Calculated properties

BEEF-vdW predicts that W4Nb in #12 has a density of states N(E) averaged over approximately EF ± 0.2 eV of 0.398 states/eV per atom.

HSE06 gives SnLa2O5 in #55 a lattice constant a of 6.599 angstrom, a unit-cell parameter b of 9.691 angstrom, a lattice constant c of 3.379 angstrom, a ρ of 7.324 g cm⁻³, an average distance from each atom to its closest neighbor of 2.202 angstrom and an average bond length from Sn to its 6 closest atoms of 2.117 angstrom.

r2SCAN predicts that an O-on-N substitution (site 2 of 2) in InZr4N3 in #194 (substitution level 1/18) has a density of states N(E) averaged over approximately EF ± 0.4 eV of 0.309 states/eV per atom.

r2SCAN gives the neutral Zr self-interstitial in Ti4Zr3HfN4 in #6 (supercell size: 24 atoms) a maximum host-atom displacement Δr_max of 2.534 angstrom.

PBEsol predicts that Ni2CoW in #139 has a lattice constant a of 3.499 angstrom, a lattice constant c of 7.446 angstrom, a ρ of 13.12 g cm⁻³, an average distance from each atom to its closest neighbor of 2.474 angstrom and a shortest interatomic distance of 2.474 angstrom.

HSEsol gives W3TaMo2Al2 in Pmm2 a density of states N(E) averaged over approximately EF ± 0.4 eV of 0.255 states/eV per atom, an arithmetic mean of the Voigt and Reuss shear moduli of 147.6 GPa, an E_Hill of 372.7 GPa, a highest zone-center phonon frequency of the computed cell of 364.4 cm^-1, a polycrystalline Poisson's ratio ν (Hill average) of 0.262 and a longitudinal wave velocity of the polycrystalline aggregate of 5.854 km/s.

HSE06 gives a neutral Cu vacancy in PdCu4Sb in F-43m (24-atom cell, from the pure elements) (remark: doubtful: it includes the strain energy of another functional's geometry) a formation energy of 0.47 eV.

WC predicts that IrVTi2 in #225 has a density of states N(E) averaged over approximately EF ± 0.4 eV of 1.062 states/eV per atom, a near-EF spin polarization of -34.53 %, a maximum atom-resolved spin moment of 1.127 μ_B, a MAE (positive for easy axis) of 0.000 meV atom⁻¹, a K_MCA (> 0 for an easy axis) of 0.000 MJ/m³ and a local orbital moment on the most magnetic species of 0.005 μ_B.

BEEF-vdW predicts that ScIrGa2 in P21/m has a density of states N(E) averaged over approximately EF ± 0.2 eV of 0.601 states/eV per atom.

r2SCAN gives a Sn-on-Al substitution in AlAu in #162 (substitution level 1/18) a ΔE_sub of 1.15 eV.

HSE06 predicts that the (010) facet of RhZrMg in #62 (9.4 Å thick film) has a density of states N(E) averaged over approximately EF ± 0.2 eV of 0.415 states/eV per atom.

PBEsol gives a neutral missing Se atom in La4As3Se in #13 (32 atoms per supercell, pure elements as reference) a formation energy of 4.77 eV.

HSE06 predicts that KRhTe2 in P-3m1 has a theoretical energy gap of 0.97 eV.

LDA predicts that LuLa3Te2SeS in #6 has a density of states N(E) averaged over approximately EF ± 0.4 eV of 0.536 states/eV per atom.

MVS gives a (010)-oriented slab of OsTe2 (thickness ≈ 13 Å, S substituted for the outermost Te) a density of states N(E) averaged over approximately EF ± 0.2 eV of 0.224 states/eV per atom.

HSE06 predicts that the (10-10) facet of Os2B3 in #194 (5.1 Å thick film) has a vacuum work function of 5.17 eV.

LDA+U gives a Ti-on-Sc substitution in Ni2ScAsO6 in #146 (substitution level 1/4) a net μ_spin per cell of 1 μ_B and a maximum atom-resolved spin moment of 1.649 μ_B.

SCAN gives an Au-on-Cu substitution in Al2CuNiCo in #156 (substitution level 1/6) a density of states N(E) averaged over approximately EF ± 0.4 eV of 0.572 states/eV per atom.

r2SCAN+D4 predicts that the (11-20) facet of SrHOI in #186 (6.3 Å thick film) has a γ_surf of 0.39 J m⁻².

rVV10 gives P substituting for Si (next to 1 Si and 3 Te) in Si2Te2I in P-1 (1 in 12) a ΔE_sub of 1.00 eV.

OFR2 gives ScInLa2Se6 in Pm (remark: doubtful: it includes the strain energy of another functional's geometry) a ΔEf of -1.62 eV per atom.

vdW-DF-cx predicts that CoVSrP2 in #119 has a net magnetic moment μ of 0.09 Bohr magnetons per atom.

PET-OMat-S (machine-learned potential) predicts that a Ba-on-La substitution (13-fold site) in CoLa6Te2 in #157 (substitution level 1/18) has a ΔE_sub of 0.42 eV.

PBEsol predicts that a Fe-on-Ni substitution in Zn2NiCo in #225 (substitution level 1/8) has a density of states N(E) averaged over approximately EF ± 0.4 eV of 0.778 states/eV per atom, a near-EF spin polarization of -24.58 %, a net μ_spin per cell of 3.642 μ_B and a maximum atom-resolved spin moment of 2.399 μ_B.

rMS-RPBEl gives the (101) surface of Sc5Au4In in P4/mmm (13.2 Å film) a vacuum work function of 3.51 eV.

r2SCAN predicts that the (100) facet of PbCaBa in #129 (10.5 Å thick film) has an electron affinity χ of 2.35 eV.

r2SCAN+SOC gives the (10-10) facet of AlYMg in #194 (8.7 Å thick film) a vacuum work function of 3.57 eV.

HSE06 gives Ga3InPd18Ta2 in #139 (remark: doubtful: it includes the strain energy of another functional's geometry) a ΔEf of -0.65 eV per atom.

HSE06 gives Al substituting for Sn in TiRuIrSn in I-4m2 (1 in 8) a ΔE_sub of -1.53 eV.

BEEF-vdW predicts that the (010) facet of Co2La3Ge4 in #12 (6.2 Å thick film) has a theoretical energy gap of 0.00 eV.

r2SCAN predicts that TbNaS2 in #166 has a mean atomic volume of 22.8 A^3/atom.

HSE06 predicts that a La-on-Ba substitution in Ca5Ba4 in #139 (substitution level 1/12) has a ΔE_sub of 0.51 eV.